Simulation summary

formula, system, method, remark, result
Si(001)/HfSi2(010) heterointerface with As atoms occupying Si sites, areal density 1.69 × 10¹⁴ cm⁻², DFT-r2SCAN, the contact is strongly strained; an idealized interface; this method failed its lab check, impurity energy at the interface relative to the Si interior -0.67 eV; interfacial segregation energy relative to bulk HfSi2 0.03 eV; dopant energy difference (HfSi2 interior minus Si interior) -0.70 eV
platinum substitution for tungsten at the WSi2(110)/Si(001) interface, areal density 1.12 × 10¹⁴ cm⁻², DFT-r2SCAN, another sort of site lies lower; an idealized interface; this method failed its lab check, interfacial segregation energy relative to bulk WSi2 -2.57 eV; change in n-type Schottky barrier height (doped − undoped) 0.03 eV
S substituting for As or P at the In0.5Ga0.5P/GaAs(001) interface, areal density 1.56 × 10¹⁴ cm⁻², DFT-HSE06, -, interfacial segregation energy relative to bulk GaAs -0.18 eV; interfacial segregation energy relative to bulk In0.5Ga0.5P 0.01 eV; partition energy in In0.5Ga0.5P relative to GaAs -0.19 eV
B substituting for Si at the β-Si3N4/Si(111) interface, areal density 1.95 × 10¹⁴ cm⁻², DFT-HSE06, another sort of site lies lower; a nearly equal site gives another shift; an idealized interface; this method failed its lab check, "impurity energy at the interface relative to the Si interior -0.14 eV; interface segregation energy, referenced to the dopant in bulk β-Si3N4 -1.97 eV; ΔE(Si → β-Si3N4) for the dopant, bulk to bulk 1.83 eV"
Al substituting for Si at the C54-TiSi2(311)/Si(111) interface, areal density 1.3 × 10¹⁴ cm⁻², DFT-r2SCAN, the contact is strongly strained; the reference site may not be converged; an idealized interface; this method failed its lab check, impurity energy at the interface relative to the Si interior -1.41 eV; dopant energy at the interface minus that in bulk C54-TiSi2 -0.53 eV; E_bulk(C54-TiSi2) − E_bulk(Si) of the dopant -0.88 eV
"Sb in place of Si at the interface of CoSi2(001) on Si(001), sevenfold", 1.69×10¹⁴ per cm², DFT-r2SCAN, a nearly equal site gives another shift; the contact is strongly strained; the reference site may not be converged; an idealized interface; this method failed its lab check, impurity energy at the interface relative to the Si interior -0.64 eV; interfacial segregation energy relative to bulk CoSi2 -1.03 eV; dopant energy difference (CoSi2 interior minus Si interior) 0.38 eV
Te-for-N substitution at the TiN(111)/GaN(10-10) interface, areal density 0.76 × 10¹⁴ cm⁻², DFT-r2SCAN, the contact is strongly strained; the reference site may not be converged; an idealized interface; this method failed its lab check on Si and Ge, interfacial segregation energy relative to bulk GaN -2.15 eV; interfacial segregation energy relative to bulk TiN -4.79 eV
substitutional C on Ge or Si sites at the Si/Si0.75Ge0.25(001) heterointerface, areal density 1.66 × 10¹⁴ cm⁻², DFT-r2SCAN, the alloy is an ordered stand-in, interfacial segregation energy relative to bulk Si0.75Ge0.25 -0.09 eV; impurity energy at the interface relative to the Si interior -0.04 eV; partition energy ΔE (in Si − in Si0.75Ge0.25) -0.05 eV; change in the band-edge discontinuities (silicon minus Si0.75Ge0.25) 0.01 eV
interfacial Te_Ge or Te_Si defect in the Si0.5Ge0.5/Si(110) heterostructure, areal density 0.6 × 10¹⁴ cm⁻², DFT-r2SCAN, the alloy is an ordered stand-in, impurity energy at the interface relative to the Si interior -0.05 eV; interfacial segregation energy relative to bulk Si0.5Ge0.5 0.02 eV
N in place of Si at the interface of Er3Si5(11-21) on Si(001), 1.69×10¹⁴ per cm², DFT-HSE06, another sort of site lies lower; the reference site may not be converged; a lone dopant may differ; an idealized interface; the same calculation in r2SCAN failed its lab check, impurity energy at the interface relative to the Si interior -2.49 eV; interfacial segregation energy relative to bulk Er3Si5 -0.81 eV; dopant energy difference (Er3Si5 interior minus Si interior) -1.68 eV
Ge/Si(001) heterojunction with Li incorporated interstitially at the interface, areal density 1.69 × 10¹⁴ cm⁻², DFT-r2SCAN, -, impurity energy at the interface relative to the Si interior 0.00 eV; impurity energy at the interface relative to the Ge interior -0.10 eV; solute energy difference (germanium interior minus silicon interior) 0.11 eV
P substituting for Ge or Si at the CoSi2(001)/Si0.5Ge0.5(001) interface, areal density 0.81 × 10¹⁴ cm⁻², DFT-r2SCAN, the contact is strongly strained; an idealized interface; this method failed its lab check, interfacial segregation energy relative to bulk Si0.5Ge0.5 -1.09 eV; interfacial segregation energy relative to bulk CoSi2 -0.63 eV
O in place of N at the interface of AlN on GaN(0001), 2.85×10¹⁴ per cm², DFT-r2SCAN, -, interfacial segregation energy relative to bulk GaN 0.14 eV; interfacial segregation energy relative to bulk AlN -0.46 eV; partition energy in AlN relative to GaN 0.61 eV
"SiO2/Si(111):P_Si, interface site, abrupt model", areal density 1.95 × 10¹⁴ cm⁻², DFT-r2SCAN, an idealized interface; this method failed its lab check, impurity energy at the interface relative to the Si interior -0.28 eV
Si(111)/MoSi2(110) heterointerface with Te atoms occupying Si sites, areal density 0.49 × 10¹⁴ cm⁻², DFT-r2SCAN, the contact is strongly strained; an idealized interface; this method failed its lab check, impurity energy at the interface relative to the Si interior -1.82 eV; interfacial segregation energy relative to bulk MoSi2 -3.06 eV
Sb in place of Si at the interface of C54-TiSi2(111) on Si(001), 0.56×10¹⁴ per cm², DFT-r2SCAN, the reference site may not be converged; an idealized interface; this method failed its lab check, impurity energy at the interface relative to the Si interior -0.89 eV; dopant energy at the interface minus that in bulk C54-TiSi2 -1.06 eV
"F_i at the NiSi2(111)/Si(111) interface, type A", areal density 1.95 × 10¹⁴ cm⁻², DFT-r2SCAN, another sort of site lies lower; a nearly equal site gives another shift; a lone dopant may differ; an idealized interface; this method failed its lab check, impurity energy at the interface relative to the Si interior -0.42 eV; interfacial segregation energy relative to bulk NiSi2 -1.73 eV; dopant energy difference (NiSi2 interior minus Si interior) 1.31 eV; change in n-type Schottky barrier height (doped − undoped) 0.01 eV
tin replacing germanium or silicon at the interface of NiSi0.5Ge0.5(10-1) on Si0.5Ge0.5(111), areal density 1.88 × 10¹⁴ cm⁻², DFT-HSE06, an idealized interface; the same calculation in r2SCAN failed its lab check, interfacial segregation energy relative to bulk Si0.5Ge0.5 -0.51 eV; interfacial segregation energy relative to bulk NiSi0.5Ge0.5 -0.47 eV; partition energy in NiSi0.5Ge0.5 relative to Si0.5Ge0.5 -0.04 eV; change in n-type Schottky barrier height (doped − undoped) -0.04 eV
InAs/GaSb(001) heterostructure with an interfacial Ga atom replaced by Mg, areal density 1.33 × 10¹⁴ cm⁻², DFT-HSE06, -, interfacial segregation energy relative to bulk GaSb -0.05 eV
oxygen on an interstitial interface site of a NiGe(212) film on Ge(001), areal density 1.55 × 10¹⁴ cm⁻², DFT-r2SCAN, another sort of site lies lower; the contact is strongly strained; an idealized interface; this method failed its lab check, impurity energy at the interface relative to the Ge interior -0.76 eV; interfacial segregation energy relative to bulk NiGe -1.92 eV; dopant energy difference (NiGe interior minus Ge interior) 1.16 eV
O as an interstitial at the interface of Sc3Si5(11-20) on Si(001), 0.56×10¹⁴ per cm², DFT-r2SCAN, another sort of site lies lower; an idealized interface; this method failed its lab check, impurity energy at the interface relative to the Si interior -1.41 eV; interfacial segregation energy relative to bulk Sc3Si5 -1.00 eV; change in n-type Schottky barrier height (doped − undoped) 0.01 eV
Ge/Si(111) heterojunction with O incorporated interstitially at the interface, areal density 1.95 × 10¹⁴ cm⁻², DFT-HSE06, -, impurity energy at the interface relative to the Si interior -0.01 eV; impurity energy at the interface relative to the Ge interior -1.38 eV; solute energy difference (germanium interior minus silicon interior) 1.37 eV; band offset shift (Ge − Si) -0.04 eV
Si(001)/HfSi2(010) heterointerface with Sb atoms occupying Si sites, areal density 0.42 × 10¹⁴ cm⁻², DFT-r2SCAN, the contact is strongly strained; an idealized interface; this method failed its lab check, impurity energy at the interface relative to the Si interior -0.78 eV; interfacial segregation energy relative to bulk HfSi2 0.03 eV
"N segregated at the SiO2/Si(001) interface on the Si site, graded interface model", areal density 1.69 × 10¹⁴ cm⁻², DFT-r2SCAN, another sort of site lies lower; a nearly equal site gives another shift; an idealized interface; this method failed its lab check, impurity energy at the interface relative to the Si interior -1.17 eV; dopant-induced potential step at the SiO2/Si interface (positive when SiO2 bands rise relative to Si) -0.14 eV